Computed values

monoclinic Sr₂SnPbO₆ (Cm, monoclinic) by r2SCAN+rVV10 => mixing energy relative to SrSnO₃ and SrPbO₃ in the C2/m structure 2.773 meV atom⁻¹